- potassium tellurate(VI) (K<sub>2</sub>TeO<sub>4</sub>) (space group I4/mmm): DFT-PBEsol minimum optical phonon frequency ω<sub>min</sub> at the Γ point (imaginary modes negative) 129.9 1/cm, relative permittivity ε<sub>r</sub> (electronic contribution, averaged over directions) 3.607, directionally averaged long-wavelength refractive index 1.899, Δn (n<sub>e</sub> − n<sub>o</sub>) -0.175
- Ga<sub>2</sub>AlB<sub>2</sub>N<sub>5</sub> (space group R3m): PET-OMat-S (machine-learned potential) minimum optical phonon frequency ω<sub>min</sub> at the Γ point (imaginary modes negative) 95.61 1/cm
- TiPd<sub>2</sub> (space group I4/mmm): WC minimum optical phonon frequency ω<sub>min</sub> at the Γ point (imaginary modes negative) 137.1 1/cm
- Hg<sub>2</sub>Pb<sub>5</sub>S<sub>4</sub>Se<sub>3</sub> (space group R3m): PET-OMat-S (machine-learned potential) minimum optical phonon frequency ω<sub>min</sub> at the Γ point (imaginary modes negative) -44.19 1/cm
- Sc2SiO5 (space group I41/amd): DFT-PBEsol minimum optical phonon frequency ω<sub>min</sub> at the Γ point (imaginary modes negative) 105.8 1/cm, relative permittivity ε<sub>r</sub> (electronic contribution, averaged over directions) 3.789, directionally averaged lattice thermal conductivity κ<sub>L</sub> at 300 K 8.522 W/mK, κ<sub>L</sub> (⊥ c, 300 K) 10.43 W/mK, c-axis κ<sub>lat</sub> at 300 K 4.701 W/mK, orientation-averaged phonon thermal conductivity at 300 K for isotopically pure material 8.530 W/mK; vs experiment: Sc2SiO5 (monoclinic C2/c): thermal conductivity = 7.5 W/(m K) (single crystal, 303 K, undoped)
- FrRb3I4 (space group Cmmm): DFT-r2SCAN minimum optical phonon frequency ω<sub>min</sub> at the Γ point (imaginary modes negative) 21.29 1/cm, relative permittivity ε<sub>r</sub> (electronic contribution, averaged over directions) 2.658, directionally averaged long-wavelength refractive index 1.631
- ScTiSnN (space group P6<sub>3</sub>mc): DFT-PBEsol minimum optical phonon frequency ω<sub>min</sub> at the Γ point (imaginary modes negative) 66.68 1/cm, phonon-limited in-plane resistivity ρ<sub>ab</sub> at 300 K 13.67 μΩ·cm, c-axis ρ<sub>e</sub>-ph at 300 K 45.76 μΩ·cm, electron-phonon coupling constant λ 0.324, electronic MFP λ<sub>e</sub> (T = 300 K) 7.652 nm
- CaAg (space group Cmcm), on the lattice of YAg: DFT-HSE06 minimum optical phonon frequency ω<sub>min</sub> at the Γ point (imaginary modes negative) 81.39 1/cm
- CoNiCu<sub>4</sub> (space group P4/mmm): MACE-MPA-0 (machine-learned potential) minimum optical phonon frequency ω<sub>min</sub> at the Γ point (imaginary modes negative) 88.65 1/cm
- Cs2K2Cd4AsP3 (space group Cm), at 2 GPa: CHGNet 0.3.0 (machine-learned potential) minimum optical phonon frequency ω<sub>min</sub> at the Γ point (imaginary modes negative) -30.19 1/cm
- Sr<sub>2</sub>Ag<sub>2</sub>PAs (space group P-6m2), 1 GPa: DFT-PBEsol minimum optical phonon frequency ω<sub>min</sub> at the Γ point (imaginary modes negative) 59.37 1/cm
- Ti<sub>3</sub>Zn<sub>2</sub>Cd (space group Cmmm), in the Ti<sub>3</sub>Zn<sub>2</sub>Ga lattice: MACE-MPA-0 (machine-learned potential) minimum optical phonon frequency ω<sub>min</sub> at the Γ point (imaginary modes negative) 127.6 1/cm
- iron monoaluminide (FeAl) (space group Imma), (001) in-plane biaxial strain of +1%: DFT-PBEsol minimum optical phonon frequency ω<sub>min</sub> at the Γ point (imaginary modes negative) 169.2 1/cm
- RbKZn2Bi2 (space group P-3m1): DFT (LDA) minimum optical phonon frequency ω<sub>min</sub> at the Γ point (imaginary modes negative) 30.64 1/cm
- TeOBr<sub>2</sub>I<sub>2</sub> (space group C2/m): rVV10 minimum optical phonon frequency ω<sub>min</sub> at the Γ point (imaginary modes negative) -290.8 1/cm
- ZrMoSi<sub>4</sub>C<sub>6</sub> (space group Pmm2): MACE-MPA-0 (machine-learned potential) minimum optical phonon frequency ω<sub>min</sub> at the Γ point (imaginary modes negative) 31.91 1/cm
- NaYOsH<sub>6</sub> (space group F-43m), 8 GPa: DFT-r2SCAN minimum optical phonon frequency ω<sub>min</sub> at the Γ point (imaginary modes negative) 182.4 1/cm
- InGa2AlAs4 (space group Pmm2): DFT-PBEsol minimum optical phonon frequency ω<sub>min</sub> at the Γ point (imaginary modes negative) 51.89 1/cm
- In<sub>3</sub>GaN<sub>3</sub>Sb (space group Pmm2): DFT-r2SCAN minimum optical phonon frequency ω<sub>min</sub> at the Γ point (imaginary modes negative) 45.02 1/cm
- WPt<sub>2</sub>In (space group P4/mmm): HSE12s+SOC minimum optical phonon frequency ω<sub>min</sub> at the Γ point (imaginary modes negative) 78.38 1/cm
- Hf<sub>3</sub>S<sub>3</sub>Se<sub>2</sub>Te (space group P3m1): r2SCAN+rVV10 minimum optical phonon frequency ω<sub>min</sub> at the Γ point (imaginary modes negative) 17.93 1/cm
- InAl<sub>3</sub>As<sub>2</sub>Sb<sub>2</sub> (space group R3m), (0001) in-plane biaxial strain of -3%: DFT-PBEsol minimum optical phonon frequency ω<sub>min</sub> at the Γ point (imaginary modes negative) 36.98 1/cm
- Sn<sub>5</sub>SiAs<sub>6</sub> (space group Cm): rVV10 minimum optical phonon frequency ω<sub>min</sub> at the Γ point (imaginary modes negative) 41.55 1/cm
- Li4RaSb2 (space group R-3m): PET-MAD-S 1.6 (machine-learned potential) minimum optical phonon frequency ω<sub>min</sub> at the Γ point (imaginary modes negative) 45.11 1/cm